Cr<sub>3</sub>Pd<sub>2</sub> (I4/mmm, tetragonal) / MACE-MPA-0 (machine-learned potential) (remark: doubtful: it relaxed to a cell whose proportions differ from the given one's by over 8%) / formation energy 0.09 eV/atom
ordered SrBa<sub>1.5</sub>Ca<sub>0.5</sub>NSb (Fmmm, orthorhombic) / r²SCAN / formation energy -1.07 eV/atom
Mg<sub>2</sub>ScWO<sub>6</sub> (R3, rhombohedral), strontium atom occupying a magnesium lattice site (Sr<sub>Mg</sub>) (site 2 of 2), 1 in 8 / r²SCAN / lattice constant a 5.284 Å / lattice constant c 13.92 Å / mean distance from the doped site to its 6 nearest neighbours 2.480 Å / change in volume per atom 3.154 %
Si13C (Imm2), neutral Si vacancy (site 3 of 7), 28-atom cell, C-rich / PBEsol (remark: doubtful) / formation energy 3.69 eV